We ran r2SCAN ΔSCF on an O atom (bonded to 2 Al at 1.86 to 1.91 Å and 2 Mo at 2.10 to 2.37 Å; 1.7 Å into the amorphous Al2O3 from the electrode's outer plane) in a stack of amorphous Al2O3 between Mo(110) electrodes with 6.2 more O per nm² (remark: atoms' shifts narrowly missed their lab check; one small model of the interface; the stack has a lower, rebuilt form; the shift's zero is unsure by a few tenths of an eV) and found that its EB − ⟨EB⟩ for O 1s (average taken in amorphous Al2O3, 3–5.5 Å from the metal) is -1.21 eV.
We ran r2SCAN ΔSCF on an O atom (of a hydroxyl; neighbours Zn at 2.12 Å (which has 5 O), In at 2.24 Å (6 O), In at 2.31 Å (6 O); H at 0.996 Å; 1.0 Å from the defect) at interstitial H (charge -1; as a hydroxyl; nearest metals In at 2.3 Å, In at 2.5 Å, Zn at 2.5 Å, In at 2.6 Å and In at 2.8 Å) in amorphous In-Ga-Zn oxide (In:Ga:Zn = 4:2:3) (remark: a learned potential made the glass; metals trap two of the electrons, and in HSE06 such forms are almost never as stable as charge +1; without the cell's charged background, about 0.2 eV higher per unit of positive charge) and found that its O 1s chemical shift in binding energy, referenced to the average of all O sites in the defect-free film is 1.01 eV.
When an O atom (in Cl3GeH2HfO3; bonded to Ge and Hf) of the adsorbed product of the step Ge-O-H* + HfCl4 → Ge-O-HfCl3* + HCl (earlier: GeCl4 binds at O-H and loses Cl as HCl, then H2O replaces the grafted group's Cl with OH, releasing HCl (three times)) on SiO2(101) (α-cristobalite, single SiOH: 4.9 nm⁻²) (coverage 0.61 × 10¹⁴ cm⁻²) is calculated with HSE06 ΔSCF on r2SCAN+rVV10 geometries (remark: not checked against measurements; the product may have lower forms), the O 1s chemical shift referenced to the oxygen atom bonded to 2 H in the free H2O molecule is -2.92 eV.
We ran HSE06 ΔSCF on HSE06+D3(BJ) geometries on an O atom (bonded to 1 O at 1.46 Å and 3 Hf at 2.21 to 2.38 Å; 1.5 Å from the defect's centre; 2.7 Å into the amorphous HfO2 from the interface) at an O dangling bond (backed by two Hf) (charge +1; 1.8 Å into the amorphous HfO2 from the interface) in a stack of amorphous HfO2 on monolayer MoS2 (remark: atoms' shifts narrowly missed their lab check; one small model of the interface) and found that its O 1s core-level shift relative to the same atom in the defect-free structure is 2.81 eV.